Computed values

r2SCAN+rVV10 predicts that PrH2 (111) (Fm-3m) deposited on RuAl (100) (Pm-3m) has a separation work of 3.21 J m⁻², a shortest nearest-neighbor distance across the interface of 1.71 Å and a contact potential difference V_CPD of -1.56 eV.
r2SCAN+rVV10 predicts that TiO2 (101) (I4_1/amd) deposited on Al6Ge5 (10-11) (R-3c) has a shortest nearest-neighbor distance across the interface of 1.76 Å and an interface dipole barrier of 0.787 eV.
r2SCAN+rVV10 predicts that Pnma YAlO3(110) on R-3c Al2O3(01-12) has a separation work of 2.35 J m⁻², a shortest nearest-neighbor distance across the interface of 1.77 Å and an interface dipole barrier of -0.839 eV.
HSE06 + spin-orbit coupling predicts that GaAs/In0.125Ga0.875As0.0625P0.9375 on GaAs(001) has a conduction band step from GaAs to In0.125Ga0.875As0.0625P0.9375 of 0.173 eV, a valence band step from In0.125Ga0.875As0.0625P0.9375 to GaAs of 0.292 eV, a calculated energy gap of GaAs of 1.30 eV and a calculated energy gap of In0.125Ga0.875As0.0625P0.9375 of 1.77 eV.
r2SCAN+rVV10 with HSE06 band edges predicts that SrCaSi (100) (Pnma) on a SiC2N4 (100) (Pn-3m) substrate, coincidence cell 2 has a valence band step from SiC2N4 to SrCaSi of 3.34 eV and a conduction band step from SiC2N4 to SrCaSi of -1.38 eV.
r2SCAN+rVV10 gives F-43m AlAs(110) on P63/mmc MoSe2(0001), fit 2 a separation work of 0.253 J m⁻², a shortest nearest-neighbor distance across the interface of 3.56 Å and an interface dipole barrier of -0.0389 eV.
dielectric-dependent PBE0 predicts that a GaN channel with an a-Al0.5Dy0.5O1.29N0.14 dielectric (remark: a learned potential made the glass; 4f levels left out) has a calculated band gap of the dielectric of 5.42 eV.
r2SCAN+rVV10 predicts that the Ca (001)–TiN (110) interface has an ideal work of separation (W_sep) of 2.51 J m⁻², a work of adhesion (lesser of the work of separation and twice the metal surface energy) of 1.10 J m⁻², an angle of contact of 0 deg and an interfacial spacing d of 1.88 Å.
r2SCAN+U predicts that La2ZnNiO6 (lanthanum zinc nickel oxide) in R-3, No. 148 has an average volume per atom of 11.5 Å³ per atom.
r2SCAN+rVV10 with HSE06 band edges predicts that AgGaSe2 (110) (I-42d) on a CuAlO2 (10-10) (P6_3/mmc) substrate has a valence band step from CuAlO2 to AgGaSe2 of 0.496 eV and a conduction band step from CuAlO2 to AgGaSe2 of -1.62 eV.
r2SCAN+rVV10 gives Fmmm Rb2P3(011) on P63cm GdInO3(10-10) a separation work of 0.609 J m⁻², a shortest nearest-neighbor distance across the interface of 2.58 Å and an interface dipole barrier of -0.971 eV.
r2SCAN+rVV10 predicts that CaCd2As2 (10-11) (P-3m1) deposited on PbS (100) (Fm-3m) has a separation work of 0.741 J m⁻², a shortest nearest-neighbor distance across the interface of 2.64 Å and an interface dipole barrier of 0.234 eV.
r2SCAN+rVV10 with HSE06 band edges gives a ZrTe2 contact to single-layer GeS (remark: this method failed a lab check: a barrier's change between two contacts, against spectra) a φ_Bn of 1.78 eV and a φ_Bp of 0.623 eV.
DFT-r2SCAN predicts that Ti5CN4 in R-3m, No. 166 has an energy released upon reaction with solid Ni of 0.00 eV per Ni atom and a first-stage gravimetric Ni uptake capacity of 0.0 %.
r2SCAN+rVV10 gives SnSe2 (0001) (P-3m1) deposited on MoSe2 (0001) (P6_3/mmc), coincidence cell 2 a separation work of 0.281 J m⁻², a shortest nearest-neighbor distance across the interface of 3.52 Å and an interface dipole barrier of 0.162 eV.
r2SCAN+rVV10 gives TiN(001) on YOF(0001) (rhombohedral oxyfluoride structure) (remark: this method failed a lab check: a work of adhesion's change between two substrates) an ideal work of separation (W_sep) of 0.470 J m⁻², a work of adhesion (lesser of the work of separation and twice the metal surface energy) of 0.465 J m⁻² and an angle of contact of 138 deg.
r2SCAN+rVV10 gives W5Si3 (100) (I4/mcm) deposited on Ta (100) (Im-3m), coincidence cell 3 a separation work of 3.72 J m⁻², a shortest nearest-neighbor distance across the interface of 2.49 Å and a contact potential difference V_CPD of 0.482 eV.
r2SCAN+rVV10 gives In(SeO3)(OH) in P-1 a W_ad on Ag(001) (r²SCAN+rVV10) of 0.53 J m⁻², a r2SCAN+rVV10 interfacial energy with Ag(001) of 1.14 J m⁻² and a wetting ratio with the silver (001) surface calculated using r2SCAN with the rVV10 van der Waals correction of 0.21.
r2SCAN+rVV10 predicts that InP (100) (F-43m) deposited on InPS4 (100) (I-4) has a separation work of 1.06 J m⁻², a shortest nearest-neighbor distance across the interface of 2.12 Å and an interface dipole barrier of 0.392 eV.
r2SCAN+rVV10 with HSE06 band edges gives CaO (100) (Fm-3m) on a Li2O (111) (Fm-3m) substrate a valence band step from Li2O to CaO of 0.338 eV and a conduction band step from Li2O to CaO of -1.02 eV.
r2SCAN+rVV10 with HSE06 band edges predicts that P3121 Te(10-10) on P-3m1 BaMg2P2(0001) has a valence band step from BaMg2P2 to Te of 0.489 eV and a conduction band step from BaMg2P2 to Te of -0.855 eV.
r2SCAN+rVV10 with HSE06 band edges gives P42/mnm IrO2(100) on Pnma NdScO3(100) (remark: this method failed a lab check: a barrier's change between two metals on one substrate; 4f levels left out) a φ_Bn of 3.34 eV and a φ_Bp of 2.78 eV.
DFT-r2SCAN predicts that Rb2HfTe3O12 in R-3m has a formation energy per atom of -1.78 eV atom⁻¹.
r2SCAN+rVV10 predicts that Fm-3m Pb(110) on Cmcm InI(010) has a shortest nearest-neighbor distance across the interface of 3.39 Å and an interface dipole barrier of 0.00129 eV.